Computed values

hybrid DFT (HSE06) run on monoclinic HfO2 (space group P21/c), C on O's site next to Zr on Hf's site, charge +3, spin 1/2, on the O site with 3 Hf at a mean 2.08 Å, about C1 symmetry, nucleus: Hf with 6 O at 2.06 to 2.19 Å and 1 C at 2.31 Å, 2.31 Å from the atom with the most spin (remark: the isotropic part lacks core polarization) finished: smallest-magnitude principal value of the ¹⁷⁷Hf hyperfine tensor = 3.73 MHz, intermediate-magnitude principal value of the ¹⁷⁷Hf hyperfine tensor = 8.99 MHz, largest-magnitude principal value of the ¹⁷⁷Hf hyperfine tensor = 39.2 MHz